With transition-state theory on ωB97M-V//r²SCAN+rVV10, we obtain for the reaction O-H* + Hf(NMe2)4 → O-Hf(NMe2)3* + HNMe2 (Hf(NMe2)4 = tetrakis(dimethylamido)hafnium) at a full inhibitor layer of (dimethylamino)dimethyl(octyl)silane (bound by SiMe2(nOct)(NMe2) + H* → SiC10H23* + C2H7N; 2.8 per nm²) on OH-terminated amorphous SiO₂ (4.1 OH nm⁻²) (in-plane cell area 1.45 nm², pressure of the gas 10 Pa) (remark: not checked against measurements; a higher saddle may lie on the way; an unconfirmed saddle; one patch of a glass that a learned potential made; the separated products may be too high; the slab has a lower form; with estimated vibrations) a log10 of the net rate per site in s⁻¹, ignoring competing reactions (150 °C) of -21.7, a log10 of the net rate per site in s⁻¹, ignoring competing reactions (250 °C) of -18.6 and a log10 of the net rate per site in s⁻¹, ignoring competing reactions (350 °C) of -16.4.